Crystal, Space group, Theory, Volume [Å³ per atom]
Sn2HfBaO6, "P4mm, no. 99", OFR2, 14.0
Pd2Co5, "C2/m, no. 12", SevenNet-0 (machine-learned potential), 12.4